Calculated properties

1. titanium disilicide (No. 63), vacancy-mediated migration of vanadium, substituting for Ti, with an Ti vacancy partner, cell setting a < c < b, rich conditions bounded by the elemental phases or by spontaneous vacancy formation, other compounds neglected: PBEsol on r2SCAN geometries (remark: the same calculation in r2SCAN missed its lab check; an upper bound; diffusion in real samples may be far faster) activation energy for diffusion including vacancy formation in the titanium-rich limit 7.61 eV, activation energy for diffusion including vacancy formation in the silicon-rich limit 5.59 eV
2. niobium(III) nitride (No. 187), vacancy-mediated migration of indium, substitutional on the N site, paired with a N vacancy, chemical potentials limited by the elemental phases or spontaneous vacancy formation, competing compounds neglected: r²SCAN (remark: this method missed its lab check; diffusion in real samples may be far faster) activation energy for diffusion including vacancy formation in the niobium-rich limit 4.65 eV, activation energy for diffusion including vacancy formation in the nitrogen-rich limit 7.30 eV
3. metallic silver (No. 225), vacancy-mediated migration of tungsten, on the Ag sublattice, in a pair with one Ag vacancy: optB86b-vdW on r2SCAN geometries (remark: the same calculation in r2SCAN missed its lab check on differences between solutes) activation energy of diffusion with equilibrium vacancies 2.21 eV, diffusion activation energy at constant vacancy concentration 1.26 eV
4. titanium monosilicide (No. 62), vacancy-mediated migration of gold, substituting for Ti, with an Ti vacancy partner, cell setting b < c < a, rich conditions bounded by the elemental phases or by spontaneous vacancy formation, other compounds neglected: r²SCAN (remark: this method missed its lab check; diffusion in real samples may be far faster) activation energy for diffusion including vacancy formation in the titanium-rich limit 6.18 eV, activation energy for diffusion including vacancy formation in the silicon-rich limit 4.57 eV
5. hafnium(IV) carbide (No. 225), vacancy-mediated migration of manganese, substitutional on the C site, paired with a C vacancy, chemical potentials limited by the elemental phases or spontaneous vacancy formation, competing compounds neglected: RPBE on r2SCAN geometries (remark: the same calculation in r2SCAN missed its lab check; diffusion in real samples may be far faster) activation energy for diffusion including vacancy formation in the hafnium-rich limit 2.05 eV, activation energy for diffusion including vacancy formation in the carbon-rich limit 3.17 eV
6. dinickel silicide (No. 62), vacancy-mediated migration of copper, Ni sublattice, paired with V_Ni, lattice parameters b < a < c, rich limits at the elemental references or the onset of spontaneous vacancy formation, other compounds not considered: r²SCAN (remark: this method missed its lab check; diffusion in real samples may be far faster) activation energy for diffusion including vacancy formation in the nickel-rich limit 2.29 eV, activation energy for diffusion including vacancy formation in the silicon-rich limit 1.50 eV
7. iridium (No. 225), vacancy-mediated migration of beryllium, on the Ir sublattice, in a pair with one Ir vacancy: optB86b-vdW on r2SCAN geometries (remark: the same calculation in r2SCAN missed its lab check on differences between solutes) activation energy of diffusion with equilibrium vacancies 3.53 eV, diffusion activation energy at constant vacancy concentration 1.78 eV
8. vanadium(III) nitride (No. 187), vacancy-mediated migration of chromium, substitutional on the V site, paired with a V vacancy, chemical potentials limited by the elemental phases or spontaneous vacancy formation, competing compounds neglected: RPBE on r2SCAN geometries (remark: the same calculation in r2SCAN missed its lab check; diffusion in real samples may be far faster) activation energy for diffusion including vacancy formation in the vanadium-rich limit 6.59 eV, activation energy for diffusion including vacancy formation in the nitrogen-rich limit 4.65 eV
9. zirconium (No. 194), vacancy-mediated migration of chromium, on the Zr sublattice, in a pair with one Zr vacancy: r²SCAN (remark: this method missed its lab check on differences between solutes) activation energy of diffusion with equilibrium vacancies 3.06 eV, diffusion activation energy at constant vacancy concentration 0.77 eV
10. elemental tantalum (No. 229), vacancy-mediated migration of iridium, on the Ta sublattice, in a pair with one Ta vacancy: PBEsol on r2SCAN geometries (remark: the same calculation in r2SCAN missed its lab check on differences between solutes) activation energy of diffusion with equilibrium vacancies 5.02 eV, diffusion activation energy at constant vacancy concentration 1.75 eV
11. TiB2 (P6/mmm), Os migration by the vacancy mechanism, on Ti's site, paired with a vacancy of Ti, rich limits set by the pure elements or spontaneous vacancies, ignoring other compounds: r²SCAN (remark: this method missed its lab check; may not be converged with the cell's size; diffusion in real samples may be far faster) activation energy for diffusion including vacancy formation in the titanium-rich limit 10.15 eV, activation energy for diffusion including vacancy formation in the boron-rich limit 6.79 eV
12. ScAl (No. 221), vacancy-mediated migration of lithium, substitutional on the Al site, paired with an Al vacancy, chemical potentials limited by the elemental phases or spontaneous vacancy formation, competing compounds neglected: PBEsol on r2SCAN geometries (remark: the same calculation in r2SCAN missed its lab check; the whole cell distorts, so it may depend on the cell's size; an upper bound; diffusion in real samples may be far faster) activation energy for diffusion including vacancy formation in the scandium-rich limit 3.38 eV, activation energy for diffusion including vacancy formation in the aluminum-rich limit 4.31 eV